First-principles data

When the Be_Al defect (next to 2 As and 2 Sb) in monoclinic InAl₄As₃Sb₂ [#5] (1/12 substitution) is calculated with HSE06, the theoretical widest band gap in the vicinity of the Fermi level is 1.687 eV and the theoretical energy gap between occupied and unoccupied states is 0.000 eV. When the neutral V_Mg defect (site 2 of 2) in rhombohedral Mg₄Ta₃MnN₈ [#166] (periodic cell with 32 atoms) is calculated with HSEsol, the total spin moment ms of the cell is 9.768 μ_B and the maximum local spin moment is 4.175 μ_B. We ran r2SCAN on the Ta_Zn defect in rhombohedral IGZO [#160] (1/4 substitution) and found that its a-axis length is 3.353 Å, its lattice parameter c is 26.77 Å, its mean dopant–neighbour distance over the 4 closest atoms is 1.897 Å and its per-atom volume change ΔV/V0 is 6.630 %. When tetragonal Pt₅PdCu₄ (101) [#123] (thickness t = 10.8 Å) is calculated with r2SCAN (remark: doubtful), the DOS within ~0.2 eV of EF is 1.077 states/eV per atom. We ran HSE06 on the neutral Cuᵢ defect in orthorhombic SnSi₇C₂Ge₆ [#44] (supercell size: 32 atoms, reference: pure elements) (remark: doubtful: it includes the strain energy of another functional's geometry) and found that its defect formation energy is -0.09 eV. We ran PBEsol on the Sr_V defect in scheelite-type lutetium orthovanadate [#88] (1/8 substitution) and found that its a-axis length is 5.043 Å, its lattice parameter c is 10.99 Å, its mean dopant–neighbour distance over the 4 closest atoms is 2.273 Å and its per-atom volume change ΔV/V0 is 4.156 %. When the C_B defect in tetragonal Sc₂Rh₅AlB₂ [#127] (1/8 substitution) is calculated with HSE06 (remark: doubtful: it includes the strain energy of another functional's geometry), the substitution energy E_sub is 2.15 eV. We ran HSE06 on the Cd_Zn defect in cubic BaZn₃P₃ [#223] (1/12 substitution) and found that its DOS within ~0.4 eV of EF is 0.156 states/eV per atom. Experiment gives YAgSe2 (orthorhombic, AgErSe2 type, P212121) a density of 5.79 g/cm³ (X-ray density). When YAgSe2 [P3m1] is calculated with HSE06, the a-axis length is 4.189 Å, the lattice parameter c is 6.974 Å, the mass per unit volume is 5.558 g/cc, the nearest-neighbor distance averaged over all atoms is 2.687 Å and the mean nearest-neighbour (NN) distance of silver for a coordination number of 4 is 2.703 Å. We ran HSE06 on the (101) surface of Ru2CoCuAl2 [P4/mmm] (8.3 Å film) and found that its DOS within ~0.2 eV of EF is 0.537 states/eV per atom. We ran LDA on the neutral V_Y defect in tetragonal YSc₂In₃N₆ [#123] (supercell size: 48 atoms, reference: pure elements) (remark: doubtful: it includes the strain energy of another functional's geometry) and found that its defect formation energy is 9.72 eV. When tetragonal YZrN₂ (110) [#123] (thickness t = 7.0 Å) is calculated with TM (remark: doubtful: it includes the strain energy of another functional's geometry), the E_surf is 1.42 J/m2. When monoclinic Sr₂Pd₂Zn₃ [#12] is calculated with r2SCAN, the cell volume per atom is 21.8 Å^3/atom. We ran r2SCAN on tetragonal LaY₂Cu (110) [#123] (thickness t = 4.9 Å) and found that its nearest-neighbor distance averaged over all atoms is 2.845 Å, its film thickness (nucleus to nucleus) is 2.501 Å and its minimum interatomic distance is 2.746 Å. We ran vdW-DF3-opt1 on orthorhombic Al₂InGaP₃Sb [#38] and found that its hole eff. mass (directional harmonic avg.) is 0.180 m_0 and its In₃GaP₃Sb–Al₃GaP₃Sb mixing energy (Amm2 endmembers as reference) is -8.185 meV atom⁻¹. When cubic Ta₃Ir [#223] is calculated with OFR2, the DOS within ~0.4 eV of EF is 0.538 states/eV per atom. We ran LDA on a slab cut parallel to the (110) plane of CrAl (~11 Å thick, outermost Al replaced by Zn) (remark: doubtful) and found that its electron work function is 3.92 eV. We ran r2SCAN on the Al_In defect in orthorhombic In₂Ga₂PAs₃ [#38] (1/8 substitution) and found that its substitution energy E_sub is -0.58 eV. When monoclinic ordered Ge₀.₄Si₀.₆ [#8] is calculated with r2SCAN, the a-axis length is 6.766 Å, the b-axis length is 3.906 Å and the lattice parameter c is 16.09 Å. We ran DD-RSH-CAM on the neutral V_Zr defect in PbFCl-type zirconium oxysulfide (periodic cell with 24 atoms) and found that its theoretical widest band gap in the vicinity of the Fermi level is 1.840 eV and its theoretical energy gap between occupied and unoccupied states is 0.000 eV. When a neutral Ru vacancy in Ta2CrRu [Fm-3m] (32-atom cell, from the pure elements) is calculated with PET-OMat-S (machine-learned potential), the defect formation energy is 2.87 eV. When orthorhombic SnPb₃Se₂Te₂ [#44] is calculated with r2SCAN, the onset energy of strong light absorption (abs. coeff. 10/μm) is 1.292 eV, the spectral reflectance at 589 nm is 58.51 %, the n(589 nm) is 5.902, the optical extinction coefficient at a wavelength of 589 nm is 3.044, the n(193 nm) is 1.157 and the optical extinction coefficient at a wavelength of 193 nm is 1.323. When the neutral Cᵢ defect in tetragonal ScAsSe [#139] (periodic cell with 30 atoms) is calculated with r2SCAN, the theoretical energy gap between occupied and unoccupied states is 0.000 eV. We ran r²SCAN+rVV10 on Pd substituting for Sn in Sr2SnO4 [P42/ncm] (1 in 4) and found that its substitution energy E_sub is 4.26 eV. We ran rVV10+U on Hf2TiVN4 [R-3m] and found that its DOS within ~0.4 eV of EF is 0.489 states/eV per atom. When Zr4Pd4SnGeSi2 [Pm] is calculated with r2SCAN, the electron effective mass is 0.66 m_0. We ran HSE06+D3(BJ) on trigonal W₃VS₇Se [#156] and found that its DOS within ~0.4 eV of EF is 0.059 states/eV per atom, its spin polarization near EF is 13.57 % and its maximum local spin moment is 1.113 μ_B. We ran LDA on the In_Si defect in beta-zirconium monosilicide (1/12 substitution) and found that its DOS within ~0.4 eV of EF is 0.343 states/eV per atom. We ran PBEsol on the Sb_Te defect (site 3 of 3) in a sheet of HfZr₂Se₃Te₃ (1/9 substitution) and found that its substitution energy E_sub is 1.41 eV. When the Au_Ir defect in monoclinic Ca₂Ir₂GaAl [#15] (1/8 substitution) is calculated with PET-OMat-S (machine-learned potential), the substitution energy E_sub is -0.19 eV. When the (10-10) surface of GaAl2P3 [P31m] (5.8 Å film) is calculated with HSE06, the theoretical minimum direct energy gap is 2.200 eV. When monoclinic InCu₃Au₄Sn₄ (100) [#12] (thickness t = 19.9 Å) is calculated with PBEsol, the electron work function is 4.49 eV.